First-principles data

crystal; symmetry; case; method; result; experiment
rock-salt gadolinium bismuthide; -; -; DFT-r2SCAN; "largest local moment 7.10 μB; magnetic polarization J 0.00 T; absolute spin polarisation at the Fermi level 0.00 %; energy by which FM order is favored over the best competing order -11 meV per magnetic atom"; -
orthorhombic Ag₂GeTe₂Se; Cmc2₁, No. 36; -; the study of doping limits (r²SCAN+rVV10, against HSE06's band edges); p-type Fermi level limit above Ev -0.04 eV; -
orthorhombic ScSe₃; Cmcm, No. 63; -; vdW-DF-cx; "E_exf per unit area 26.2 meV/Å^2; monolayer ionization potential 5.21 eV; net magnetic moment per unit area of a freestanding monolayer 0 μB per nm²; calculated ΔEg (free-standing 1L − bulk) 0.00 eV; vacuum level difference across the freestanding monolayer 0.00 eV"; -
(11-20) rhombohedral MgHf(SO₄)₃ surface; R3c, No. 161; -; DFT-r2SCAN; surface energy γ 0.83 J/m2; -
orthorhombic Sc₆CoNi₂; Immm, No. 71; -; DFT-r2SCAN; "D_calc 4.40 g cm⁻³; E_compound − E_competing phases 38 meV per atom; energy of cohesion 4.50 eV/atom; DOS at EF 0.77 per eV per atom"; -
(001) orthorhombic BiScS₃ surface; Pnma, No. 62; slab: large; the study of adsorption in HSE06 (starting from r²SCAN+rVV10's structures); CO adsorption energy (HSE06) -0.07 eV; -
hexagonal Hf₉W₄Se; P6₃/mmc, No. 194; -; DFT-r2SCAN; "shear elastic modulus 64 GPa; Young's modulus 167 GPa"; -
rhombohedral Ti₁₅RuS₃₂; R-3m, No. 166; -; r²SCANh; ΔEf -1.44 eV/atom; -
(02-21) trigonal Sr₃CaMg₈(PO₄)₈ surface; P-3, No. 147; -; DFT-r2SCAN; valence band maximum below the vacuum level 6.60 eV; -
triclinic CuAu₂AsO₄; P1, No. 1; -; DFT-HSE06; calculated VBM–CBM gap 1.07 eV; -
orthorhombic Sr₂GeS₄; Ama2, No. 40; -; DFT-r2SCAN; "shear elastic modulus 19 GPa; Young's modulus 49 GPa"; -
chalcopyrite CuAlSe2; I-42d; -; DFT-r2SCAN; "D_calc 4.78 g cm⁻³; E_compound − E_competing phases -38 meV per atom; energy of cohesion 3.90 eV/atom"; density = 4.7 g/cm³ (chalcopyrite)
YV6Ge6; P6/mmm; -; DFT-r2SCAN; ΔEf -0.47 eV/atom; -
tetragonal ordered CdTe₀.₂S₀.₈; I-4, No. 82; carriers: holes; DFT-HSE06; "smallest principal hole effective mass (HSE06) 0.99 m₀; maximum effective mass of holes over all directions with the HSE06 hybrid functional 1.11 m₀; assured hole density-of-states effective mass (HSE06) 0.97 m₀; hole Fermi surface complexity factor (HSE06) 0.9; assured hole complexity factor calculated with the HSE06 hybrid functional 0.9; minimum vertical separation between the two highest valence bands near the VBM (HSE06) 0.04 eV"; -
orthorhombic Sr₃CoSn₅; Cmcm, No. 63; spin-unpolarized; DFT-r2SCAN; volume per atom 29.0 Å^3/atom; -
(101) orthorhombic NdSmTe₃ surface; Pnma, No. 62; -; r²SCAN+rVV10; surface energy γ 0.65 J/m2; -
(102) tetragonal Ga₂SnS surface; I-42d, No. 122; -; DFT-r2SCAN; surface energy γ 0.55 J/m2; -
Al2Te4O11; P21/c; Sb on Al's site; r²SCAN, against HSE06's band edges; depth ΔE of the deepest defect level from the closer of Ec and Ev 1.55 eV; -
rhombohedral La₂MgRuO₆; R-3, No. 148; -; DFT-r2SCAN; "largest local moment 1.15 μB; magnetic polarization J 0.19 T; energy by which FM order is favored over the best competing order 6 meV per magnetic atom"; -
orthorhombic CoAl₄; Imma, No. 74; -; DFT-r2SCAN; "rms Fermi velocity 6.20 10⁵ m/s; ħω_p,a 5.41 eV; intraband plasma frequency for b-axis polarisation 3.33 eV; intraband plasma frequency for c-axis polarisation 3.92 eV"; -
Ca2CdO3; Cmcm; -; the study of doping limits (r²SCAN, against HSE06's band edges); "n-type pinning energy below the CBM -0.44 eV; p-type Fermi level limit above Ev 0.11 eV"; -
orthorhombic PdSn₃; Cmce, No. 64; neutral tin vacancy, Sn-rich chemical potentials; DFT-PBEsol; energy of formation 0.93 eV; -
orthorhombic CdZn₂Se₂S; Cmc2₁, No. 36; -; r²SCAN+rVV10; bulk elastic modulus 66 GPa; -
(11-20) hexagonal LaNiAs surface; P6₃/mmc, No. 194; spin-unpolarized; DFT-r2SCAN; surface energy γ 1.30 J/m2; -